First-principles data

1. aluminium nitride [P63mc], N primary knock-on atom (PKA), B4 (wurtzite) structure, knock-on atom with 4 bonds to Al, 192-atom box at 0 K, knock-on direction [-0.79 -0.21 1 -0.34], 40° from aiming at a first neighbour, Al atom at forward distance 1.5 Å and lateral offset 1.2 Å, one simulation with 29.7 eV initial kinetic energy: HSE06 on r2SCAN geometries (remark: not checked against measurements) potential energy over the perfect crystal's (at the trajectory's highest frame) 23.49 eV